| formula | symmetry | case | theory | remark | result |
|---|---|---|---|---|---|
| Ti3AsO2 | P-3m1, trigonal | - | HISS | - | volume 11.6 Å³ per atom |
| FeIr4In3 | P4/mmm, tetragonal | (001) biaxial strain, ε = +2.4% | MACE-MPA-0 (machine-learned potential) | - | energy difference ΔE with respect to the unstrained lattice 1.943 meV/atom; mean in-plane normal stress in the tension-positive convention 0.553 GPa |
| In4Al2Sb3As3 | P-4m2, tetragonal | biaxially strained by +2.4% in the (001) plane, cell otherwise fixed | M08-HX | doubtful | absorption index k at 589 nm 0.000 |
| ZrIrAs | P-43m | - | r2SCAN+SOC | - | volume 20.0 Å³ per atom |